## Hg₂Rb₂Te₂S (C2/m)
r2SCAN+rVV10 results
computed VBM–CBM gap: 0.78 eV

## Pd₅Ni (P6̄2m)
HSE results
computed VBM–CBM gap: 0.00 eV

## Mn2PtZn (F-43m)
r²SCAN results
computed VBM–CBM gap: 0.00 eV

## RuMnRbAs₂ (I4̄m2)
HSE results
computed VBM–CBM gap: 0.00 eV

## Bi₂Pd₄Zr₃Sb₂ (I4̄2m)
r²SCAN results
computed VBM–CBM gap: 0.74 eV

## RuCdRa₂O₆ (Fm3̄m)
HSE results
computed VBM–CBM gap: 1.03 eV

## InRb₄Ge₃Br₁₂ (Im3̄m)
r2SCAN+rVV10 results
computed VBM–CBM gap: 0.00 eV

## C₁₁H₁₃N₅O₄ (P2₁)
HSE results
computed VBM–CBM gap: 4.55 eV

## (C₆H₄O₂)(C₆I₂F₄) (P1̄)
HSE results
computed VBM–CBM gap: 1.92 eV

## Hf4In2CN (P-3m1)
r²SCAN results
computed VBM–CBM gap: 0.00 eV

## Ga₂Cu₉Y (I4₁/amd)
r²SCAN results
computed VBM–CBM gap: 0.00 eV

## ZrCsPS₅ (P1̄)
HSE results
computed VBM–CBM gap: 2.72 eV

## Sr2Pb2ErCu3O8 (P4/mmm)
r²SCAN results
remark: 4f levels left out
computed VBM–CBM gap: 0.50 eV

## NiK₂Br₂Cl₄ (I4/mmm)
r2SCAN+U+rVV10 results
computed VBM–CBM gap: 0.14 eV

## HfNiF₆ (Fm3̄m)
HSE results
computed VBM–CBM gap: 6.67 eV

## AlKB₁₄ (Imma)
HSE results
computed VBM–CBM gap: 2.77 eV

## HfO₅S (C2/c)
HSE results
computed VBM–CBM gap: 6.35 eV

## Pu₄CaO₁₂ (C2/m)
r2SCAN+U results
computed VBM–CBM gap: 0.93 eV

## Bi₄ZrHf₃ (Pmmn)
r2SCAN+rVV10 results
computed VBM–CBM gap: 0.00 eV

## LaTl₃Sb₂Te₆ (C2/m)
r2SCAN+rVV10 results
computed VBM–CBM gap: 0.81 eV

## K2ZrIrO6 (Fm-3m)
HSE results
computed VBM–CBM gap: 0.70 eV

## Ag₂SrTe₂ (P3̄m1)
r2SCAN+rVV10 results
computed VBM–CBM gap: 1.38 eV

## ErKO₂ (R3̄m)
HSE results
remark: 4f levels left out
computed VBM–CBM gap: 5.64 eV

## NpRb₂F₆ (Cmcm)
HSE results
computed VBM–CBM gap: 3.97 eV

## Zn₂CuF₆ (P2₁/c)
r²SCAN results
computed VBM–CBM gap: 1.37 eV

## U₂O₂Se (P3̄m1)
r²SCAN results
computed VBM–CBM gap: 0.00 eV

## WMnCa₂N₄ (Pmn2₁)
HSE results
computed VBM–CBM gap: 3.05 eV

## ZnAg₂Br₄ (I4̄2m)
r2SCAN+rVV10 results
computed VBM–CBM gap: 2.31 eV

## Sn₃Pt₄PdBa₂ (P4̄m2)
HSE results
computed VBM–CBM gap: 0.00 eV

## ScMnTlS₃ (Cmcm)
HSE results
computed VBM–CBM gap: 2.38 eV

## WKCl₆ (C2/c)
HSE results
computed VBM–CBM gap: 1.38 eV

## MgRuSn (Fdd2)
HSE results
computed VBM–CBM gap: 0.28 eV